First-principles data

monoclinic F₁₁NaTiZr₂ in C2/m, F-site O (O_F) (site 1 of 5), 1 in 22 by DFT (PBEsol) => mean density of states in a window of roughly ±0.4 eV centred on EF 0.264 states/eV per atom, spin polarization P close to the Fermi level 98.35 %, net magnetic moment of the simulation cell (spin only) 3 Bohr magnetons, maximum site-projected spin moment 1.055 Bohr magnetons
monoclinic Ag₃KTe₂ (110) surface in C2/m, 4.3 Å film by MS-B86bl => valence band maximum below the vacuum level 4.4 eV
ZrPd5Ga in P4/mmm, neutral Pd vacancy (12-fold site), 28-atom cell by r2SCAN meta-GGA => mean density of states in a window of roughly ±0.4 eV centred on EF 0.187 states/eV per atom
tetragonal BInN₂ (110) surface in I4̄2d, 9.5 Å film by r2SCAN meta-GGA => surface energy 1.2 J m-2
L12 TiPd3 in Pm-3m, Ag substituting for Pd, 1 in 24 by r2SCAN+rVV10 (remark: doubtful) => mean density of states in a window of roughly ±0.4 eV centred on EF 1.010 states/eV per atom
orthorhombic CoSiZr (001) surface in Pnma, 10.6 Å film by r2SCAN meta-GGA => work function 3.4 eV
ZnTe in P6422, Rh substituting for Zn, 1 in 12 by r2SCAN+rVV10 => net magnetic moment of the simulation cell (spin only) 1 Bohr magnetons, maximum site-projected spin moment 0.652 Bohr magnetons
cubic Cu₄MnPd in F4̄3m, Mn-site Mg (Mg_Mn), 1 in 4 by DFT-LDA (remark: doubtful: it includes the strain energy of another functional's geometry) => substitution energy E_sub -1.7 eV